Computed values

hydroxylated α-cristobalite SiO2(101) (single silanols, 4.9 OH/nm²), surface O atom (bonded to Si, and to Si of the adsorbate; 0.1 Å above the adsorbate-free surface's top heavy atom) beside the adsorbed product of the step O-H* + SiMe3(OEt) → O-SiMe2(OEt)* + CH4, areal coverage of 0.61 per square nanometer by r2SCAN ΔSCF on r2SCAN+rVV10 geometries (remark: its lab check passed, but had no case like this; the product may have lower forms) -> binding energy Eb of the oxygen 1s level with respect to the vacuum level of the surface without adsorbates (calibrated to one measured line) 537.95 eV, O 1s relative binding energy (substrate line set to zero) -0.02 eV, O 1s initial-state shift vs. the substrate line -0.05 eV, relaxation contribution to the O 1s chemical shift with respect to the substrate peak 0.03 eV